Computed values

With ωB97M-V//ωB97X-D3(BJ), we obtain for the gas-phase dissociative electron attachment e⁻ + InH2(OMe) → InH(OMe) + H⁻ (remark: not checked against measurements) a thermochemical onset at 0 K of 2.22 eV.
With rev-vdW-DF2 with HSE06 band edges, we obtain for C at an interstitial site (C_{i}) in ceria (CeO2) (space group Fm-3m) (with the pure elements as reservoirs) (remark: a lower state may be missing; not checked against measurements) a defect formation enthalpy with the Fermi energy at midgap of 1.71 eV and an equilibrium charge state for a mid-gap Fermi level of 4 e.
Calculations on the third transition state in the aqueous cleavage of the Si-Si bond of Si(OH)F-Si on an edge of a ten-atom cage cut from silicon and capped with H, as on a (100) face (a cluster model of silicon) by OH⁻ (3 further explicit waters, etchant at 1 mol/L, associative path; at this point: H transfer) with ωB97M-V/SMD//B3LYP-D4 yield a net atomic charge of the silicon centre from intrinsic atomic orbitals of 1.61 e and an IAO-derived partial atomic charge on the Si being displaced of -0.18 e.
With r2SCAN+rVV10//rev-vdW-DF2, we obtain for CN(a) → C(a) + N(a) over the Ni/Si-terminated NiSi(111) facet (remark: the same calculation in rev-vdW-DF2 missed its lab check) an activation energy (Ea) relative to the adsorbed reactant state of 1.33 eV.
With ωB97X-D3(BJ), we obtain for the gas-phase protolysis Al(CH3)3 + CH3OH → Al(CH3O)(CH3)2 + CH4 a length of the first reactant's aluminum–carbon bond undergoing reaction of 1.96 Å, a MBO(Al–C) for the reacting bond in the first reactant of 1.05, an Al partial charge in the first reactant (Hirshfeld scheme) of 0.59 e, an internuclear distance of the reacting H–O bond in the second reactant of 0.96 Å and a second-reactant Mayer bond order for the H–O bond that undergoes reaction of 0.98.
With r2SCAN on r2SCAN+rVV10 geometries, we obtain for a free-standing (100) film of 6 cation layers cut from antipolar orthorhombic (Pbca) Hf0.5Zr0.5O2 (indexed on a 10.0 × 5.2 × 5.1 Å cell, Hf and Zr in alternate planes, with 4 H2O taken up on each face per 27 Å² cell) (remark: not checked against measurements) an energy with respect to the bulk monoclinic (P21/c) phase and isolated H2O at 0 K of -207.7 meV per cation and a parent bulk phase energy with the monoclinic (P21/c) bulk set to zero of 40.9 meV per cation.
Calculations on ZrO2:Al,Sc (antipolar Pbca, Al = 6.25% of cations, Sc = 6.25% of cations, compensating V_O = 3.12% of O sites) (stress-free, one quasi-random Zr28Al2Sc2O62 cell) with DFT (PBEsol) (remark: not checked against measurements) yield a smallest of the three pseudocubic lattice parameters of 5.024 Å, an intermediate edge length of the pseudocubic cell of 5.055 Å and a longest pseudocubic lattice parameter of 5.192 Å.
Calculations on F interstitial in an amorphous In-Ga mixed oxide (In:Ga = 1:5 by moles of metal) (at a site where it rests at charge -1 as a fluoride ion, with F bonded to Ga at 1.93 Å, Ga at 1.99 Å, Fermi level at the conduction band minimum, against ½F2) with HSE06 hybrid DFT (remark: a learned potential made the glass; not checked against measurements; one site in one model) yield a formation energy of the defect in the -1 charge state of -3.53 eV.
With harmonic transition-state theory on RPBE//rev-vdW-DF2, we obtain for the elementary step SiH3SiH2* → SiH3* + SiH2* on Ni-terminated δ-phase Ni2Si(100) (b < a < c setting) (remark: the barrier may be too low, as DFT didn't follow the whole path) a common logarithm of the rate constant of the back reaction in s⁻¹ per site, at 300 °C and unit coverages of 7.5.
With HISS, we obtain for oxygen vacancy near the SiO2/Si(001) interface (1.5 Å into the amorphous SiO2 from interface 2, at a site bonded to 2 Si) (remark: one site in one model; shallow levels aren't counted) a charge state stable for all Fermi levels in the Si band gap of 0.00 e.
Calculations on the gas-phase dissociation SiBr(NMe2)⁺ → Si(NMe2) + Br⁺ with ωB97M-V//ωB97X-D3(BJ) (remark: not checked against measurements) yield a dissociation energy (T = 0 K) of 7.01 eV.
Calculations on the aqueous substitution reaction between H3PO4 and Si(OH)3(OSi(OH)3) yielding Si(OH)3(OP(O)(OH)2) and Si(OH)4 (undissociated molecules at 1 mol/L in pure water, no explicit solvent) with DLPNO-CCSD(T)/CBS//B3LYP-D4 plus ωB97M-V/SMD solvation (remark: checked against only a few measurements) yield a ΔrG(25 °C) of 7.5 kJ mol⁻¹.